Calculated properties

r²SCAN gives monoclinic SbP4O12 (space group C2/c) a mean Bader charge (Sb) of 2.67 e, a mean Bader charge (P) of 3.85 e and a mean Bader charge (O) of -1.51 e.
r²SCAN predicts that monoclinic SrSbO2F (space group P21/m) has a mean Bader charge (Sr) of 1.68 e, a mean Bader charge (Sb) of 1.89 e, a mean Bader charge (O) of -1.35 e and a mean Bader charge (F) of -0.87 e.